First-principles data

We ran rev-vdW-DF2 on an ordered monolayer of the carboxylic acid C5H10O2 (R-COOH → RCOO* + ½ H2, R = butyl) on bare Co(0001) (5.44 molecules per nm², 2 per cell) (remark: this kind of calculation missed its lab check; such tilts were far too large) and found that its mean polar angle of the tail axes w.r.t. the surface normal is 28 degrees.

When an ordered monolayer of the thiol C12H10S (R-SH → RS* + H*, R = biphenyl-4-yl, H* on a surface anion) on unmodified Cu$_{2}$O (111) surface (molecules packed at 4.84 per nm², 3 to a cell) is calculated with rev-vdW-DF2 (remark: this kind of calculation missed its lab check; such tilts were far too large; a non-stoichiometric surface may be more stable; the molecules pull a cation off the surface, and may etch it), the mean polar angle of the tail axes w.r.t. the surface normal is 18 degrees.

When an ordered monolayer of the carboxylic acid C13H26O2 (R-COOH → RCOO* + H*, R = dodecyl, H* on a surface anion) on bare (001) surface of the monoclinic polymorph of HfO$_{2}$ (molecules packed at 2.53 per nm², 2 to a cell) is calculated with rev-vdW-DF2 (remark: this kind of calculation missed its lab check; such tilts were far too large; includes a rearrangement of the surface), the mean polar angle of the tail axes w.r.t. the surface normal is 62 degrees.

When an ordered monolayer of the aminosilane C10H17NSi (O-H* + R-SiMe2(NMe2) → O-SiMe2R* + HNMe2, R = phenyl) on α-cristobalite SiO2(101) with 4.9 single silanols per nm² (2.45 molecules per nm², 2 per cell) is calculated with rev-vdW-DF2 (remark: this kind of calculation missed its lab check; such tilts were far too large), the mean polar angle of the tail axes w.r.t. the surface normal is 47.5 degrees.